We ran r2SCAN+rVV10+SOC on NaScOsH6 (F-43m, No. 216) and found that its harmonic average of the effective mass of holes over crystal directions is 3.510 m_0.
We ran LDA on CdHe2TiF6 (Fm-3m, No. 225) (remark: doubtful) and found that its harmonic average of the effective mass of holes over crystal directions is 0.988 m_0.
When AgN2Te (P-1, No. 2) is calculated with optB88-vdW, the harmonic average of the effective mass of holes over crystal directions is 0.603 m_0, the G_VRH is 3.64 GPa, the E_VRH is 9.47 GPa, the Γ-point frequency of the computational cell's topmost phonon branch is 2316 cm⁻¹ and the Hill-averaged Poisson ratio is 0.302.
When CsKLi2Te2 (P-3m1, No. 164) is calculated with WC, the harmonic average of the effective mass of holes over crystal directions is 0.661 m_0.
When GeBiSe3 (P-31m, No. 162) is calculated with r2SCAN+D3(BJ), the harmonic average of the effective mass of holes over crystal directions is 0.416 m_0 and the Γ-point frequency of the computational cell's topmost phonon branch is 323.8 cm⁻¹.
When LiBaBi (P-6m2, No. 187) is calculated with PBEsol, the harmonic average of the effective mass of holes over crystal directions is 0.077 m_0, the G_VRH is 19.92 GPa, the E_VRH is 48.62 GPa, the single-crystal elastic constant C11 is 62.58 GPa and the single-crystal elastic constant C12 is 16.46 GPa.
We ran r2SCAN on Cs2SrSn2SeS3 (Cm, No. 8) (remark: doubtful) and found that its harmonic average of the effective mass of holes over crystal directions is 0.692 m_0.
When InB3As2Sb2 (C2, No. 5) is calculated with HSE06, the harmonic average of the effective mass of holes over crystal directions is 0.181 m_0.
We ran WC on CaZnSi2N4 (I-4, No. 82) and found that its harmonic average of the effective mass of holes over crystal directions is 2.792 m_0.
When YSc3In2N6 (P2/m) is calculated with WC, the harmonic average of the effective mass of holes over crystal directions is 0.349 m_0.
When calcium disulphide (Cmcm, No. 63) is calculated with TM, the harmonic average of the effective mass of holes over crystal directions is 0.563 m_0.
We ran r2SCAN+D4 on InGaBi2S2 (Cm, No. 8) and found that its harmonic average of the effective mass of holes over crystal directions is 0.221 m_0.
When MgCd4Se5 (R3m, No. 160) is calculated with PBEsol, the harmonic average of the effective mass of holes over crystal directions is 0.214 m_0, the G_VRH is 15.30 GPa, the E_VRH is 41.73 GPa, the single-crystal elastic constant C11 is 76.58 GPa and the single-crystal elastic constant C12 is 40.94 GPa.
We ran r2SCAN on RaCd2P2 (P-3m1) and found that its harmonic average of the effective mass of holes over crystal directions is 0.191 m_0.
When ScSbTi4O11 (Cm) is calculated with r2SCAN, the harmonic average of the effective mass of holes over crystal directions is 1.977 m_0 and the Γ-point frequency of the computational cell's topmost phonon branch is 933.5 cm⁻¹.
We ran PBEsol on NaAsSe2 (R3m, No. 160) and found that its harmonic average of the effective mass of holes over crystal directions is 0.674 m_0, its G_VRH is 23.00 GPa, its E_VRH is 58.93 GPa, its single-crystal elastic constant C11 is 88.62 GPa and its single-crystal elastic constant C12 is 28.31 GPa.